{"formula": "WBr5* dissociation into WBr4* and Br* on the Si-terminated (112) surface of tetragonal WSi2 with 6.4 preadsorbed Cl atoms per nm²", "case": "1.24 nm² cell", "xc": "rev-vdW-DF2", "remark": "the layer has a lower arrangement that the search missed; the surface itself rearranges; the layer rearranges into a higher form than its reference, and a lower one may exist; may include a further rebuilding of the surface", "W-Br bond length in the transition state (breaking bond) [angstrom]": 3.58, "ν_imag of the transition state (magnitude, slab frozen) [1/cm]": 16, "transition-state net Bader charge of the adsorbate [e]": -0.37, "E_ZPE(TS) − E_ZPE(IS) [eV]": 0.00}